Calculated properties

DFT-PBEsol predicts that a neutral Mg-on-Pd antisite defect (Mg_Pd) (site 3 of 5) in intermetallic MgZr3Pd12 (space group P4/mmm) (32-atom cell) has a density of states within about 0.4 eV of the Fermi level of 0.203 states/eV per atom.
SG4 predicts that a (100)-oriented surface of RbLiWO4 (rubidium lithium tungsten oxide) (space group I-4) (14.4 Å film) (remark: doubtful: it includes the strain energy of another functional's geometry) has a surface energy of 0.24 J/m2.
PET-MAD-S 1.6 (machine-learned potential) gives Ga substituting for Ge in HfTa2Ge2 (space group P4/mbm) (1 in 12) a substitution energy of -0.04 eV.
HSE12s predicts that Pb substituting for In (site 2 of 3) in MgZr2In5 (space group Pbam) (1 in 20) has a density of states within about 0.4 eV of the Fermi level of 0.388 states/eV per atom.
GAM gives N on the Si site (N_Si) (site 2 of 4) in SnSi2 (tin silicide) (space group P2/m) (1 in 16) (remark: doubtful: it includes the strain energy of another functional's geometry) a substitution energy of 1.61 eV.
DFT (r2SCAN) gives Ca5NbN4F2 (space group Amm2) a density of states within about 0.4 eV of the Fermi level of 0.196 states/eV per atom.
PBEsol+SOC gives intermetallic RhNi3 (space group I4/mmm) a density of states within about 0.2 eV of the Fermi level of 1.459 states/eV per atom, a largest spin moment on one atom of 0.685 μB and a largest orbital moment on one atom, in size of 0.047 μB.
r2SCAN+rVV10 predicts that a 2D form of InRhBr6 (indium rhodium bromide) (space group C2) (1 layer) has a calculated band gap of 2.21 eV.
DFT (r2SCAN) predicts that TiNb3C3 (titanium niobium carbide) (space group R3m) has a lattice constant a of 3.115 Å, a lattice constant c of 30.68 Å, a density of 7.004 g/cm³, a mean distance to the nearest neighbour of 2.175 Å and a shortest distance between two atoms of 2.090 Å.
DFT (r2SCAN) gives the intermetallic Zr4Ag (101) surface (space group I4/m) (7.1 Å film) (remark: doubtful: it includes the strain energy of another functional's geometry) a surface energy of 1.85 J/m2.
DFT-PBEsol gives a neutral Ca vacancy in CaAgBi (space group Cmc21) (24-atom cell, from the pure elements) (remark: doubtful) a defect formation energy of 2.47 eV.
DFT-PBEsol gives the (010) surface of In3Ga2As3Sb2 (space group Imm2) (4.3 Å film) an electron affinity of 4.18 eV.